An interstitial Ru atom in γ-InSe (space group R3m, rhombohedral) was studied in r2SCAN+rVV10, where its distance from the Ru atom to its nearest neighbour, In (charge +1) equals 2.75 Å.
rearranged NH2/NH-terminated amorphous Si3N4 after adsorption of 3.4 HCl/nm² (simulation cell with a 1.16 nm² cross-section parallel to the surface) was studied in r2SCAN+rVV10 (remark: a rebuilt layer, which a real surface needn't reach; one patch of a glass that a learned potential made), where its mean Bader charge (added H bonded to 1 N) equals 0.43 e and its mean H-N bond length (added H bonded to 1 N) equals 1.023 Å.